r²SCAN run on ordered Ge₂.₅Si₁.₅C₃ in Cm, -1% isotropic strain within the (001) plane finished: volume per atom = 13 Å³/atom
optPBE-vdW run on AlIrLiNb in P4̄3m finished: enthalpy of formation = -0.4 eV per atom